Calculated properties

otherwise H-passivated Si(110) surface, reaction SiH4(g) → SiH3* + H* (dissociative adsorption) at two bonded surface atoms (bare Si and bare Si), periodic surface cell, 1.25 nm²
functional: r2SCAN+rVV10
length of the newly formed Si-Si bond in the product: 2.36 angstrom
r(H-Si), bond formed, in the product geometry: 1.50 angstrom